{"formula": "rock-salt CaS", "sg": "Fm-3m, #225", "case": "interstitial sulfur (S_i)", "xc": "DD-RSH-CAM", "double donor level (2+/+) above Ev [eV]": 0.22, "double donor level (2+/+) below Ec [eV]": 4.01, "donor level (+/0) above Ev [eV]": 0.80, "donor ionization energy (+/0) [eV]": 3.43, "transition level (0/2-) above Ev [eV]": 4.11, "transition level (0/2-) below Ec [eV]": 0.11}
{"formula": "monoclinic HfO2", "sg": "P2_1/c, #14", "case": "lithium interstitial complexed with nitrogen on the oxygen site (Li_i–N_O)", "xc": "PBE0", "remark": "some electrons of N_O–Li_i(-2) may be the host's own", "transition level (0/2-) above Ev [eV]": 6.03}
{"formula": "rhombohedral SmOF", "case": "nitrogen on the oxygen site (N_O)", "xc": "r2SCAN with HSE06 band edges", "remark": "further charges may be stable; 4f levels left out", "triple donor level (3+/2+) above Ev [eV]": 1.32, "triple donor level (3+/2+) below Ec [eV]": 4.92, "transition level (2+/0) above Ev [eV]": 1.90, "transition level (2+/0) below Ec [eV]": 4.34, "acceptor ionization energy (0/-) [eV]": 2.32, "acceptor level (0/-) below Ec [eV]": 3.92}
{"formula": "NaCdAs", "sg": "Pnma", "case": "Cd vacancy", "xc": "HSE06", "acceptor ionization energy (0/-) [eV]": 0.02, "acceptor level (0/-) below Ec [eV]": 0.22, "double acceptor level (-/2-) above Ev [eV]": 0.08, "double acceptor level (-/2-) below Ec [eV]": 0.16}
{"formula": "La2SiO5", "sg": "C2/c", "case": "F on O's site, site 4e at 0 0.25 0.25", "xc": "r2SCAN with HSE06 band edges", "donor level (+/0) above Ev [eV]": 4.97, "donor ionization energy (+/0) [eV]": 0.59}
{"formula": "monoclinic Li5TaO5", "sg": "C2/m, #12", "case": "interstitial oxygen (O_i)", "xc": "HSE06", "double acceptor level (-/2-) above Ev [eV]": 2.46, "double acceptor level (-/2-) below Ec [eV]": 2.91}
{"formula": "Ge3N4", "sg": "P31c", "case": "Ni on Ge's site, site 6c at 0.08 0.51 0", "xc": "r2SCAN with HSE06 band edges", "remark": "further charges may be stable", "donor level (+/0) above Ev [eV]": 0.45, "donor ionization energy (+/0) [eV]": 3.35, "acceptor ionization energy (0/-) [eV]": 1.25, "acceptor level (0/-) below Ec [eV]": 2.55, "double acceptor level (-/2-) above Ev [eV]": 2.98, "double acceptor level (-/2-) below Ec [eV]": 0.81}
{"formula": "tetragonal LaCuOSe", "sg": "P4/nmm, #129", "case": "missing copper atom (v_Cu)", "xc": "r2SCAN with HSE06 band edges", "acceptor ionization energy (0/-) [eV]": 0.04, "acceptor level (0/-) below Ec [eV]": 2.68}
{"formula": "tetragonal BaMgBiF", "sg": "P4/nmm, #129", "case": "oxygen on the fluorine site (O_F)", "xc": "HSE06", "acceptor ionization energy (0/-) [eV]": 0.05, "acceptor level (0/-) below Ec [eV]": 1.45}
{"formula": "4H-SiC", "sg": "P6_3mc, #186", "case": "boron on the carbon site complexed with arsenic on the silicon site (B_C–As_Si)", "xc": "r2SCAN", "donor level (+/0) above Ev [eV]": -0.11}
{"formula": "Y3ScO6", "sg": "Cmc21", "case": "O vacancy, site 8b at 0.16 0.01 0.27", "xc": "r2SCAN with HSE06 band edges", "double acceptor level (-/2-) above Ev [eV]": 5.36, "double acceptor level (-/2-) below Ec [eV]": 0.03}
{"formula": "β-Y2Si2O7", "case": "nitrogen on the oxygen site (N_O), site 2c at 0 0 0.5", "xc": "HSE06", "donor level (+/0) above Ev [eV]": 1.35, "donor ionization energy (+/0) [eV]": 5.25, "acceptor ionization energy (0/-) [eV]": 2.78, "acceptor level (0/-) below Ec [eV]": 3.82}